DFT results

cubic HfWMn4 (space group F-43m), under uniaxial strain of +3% in the [111] direction / DFT-PBEsol / energy relative to the unstrained cell: 9.741 meV/atom / uniaxial stress, positive in tension: 7.906 GPa